r2SCAN meta-GGA gives the (130) facet of yttrium aluminum nitride (Y₂AlN) in Cmcm a surface energy γ of 1.16 J/m².
a fit to the RPA's screening (on r2SCAN's bands) gives Li3AlP2 in Cmce a screening wavenumber of 1.17 Å⁻¹.
r2SCAN meta-GGA predicts that Chevrel-phase MgMo₃Se₄(100) surface in P1̄ (remark: may be polar) has a surface energy γ of 0.57 J/m².
r2SCAN+U ΔSCF, scaled to measurement predicts that LiSr₂Mg₂ScN₄ in P2₁/m has an estimated E_abs (Ce³⁺, lowest 4f→5d) of 1.76 eV.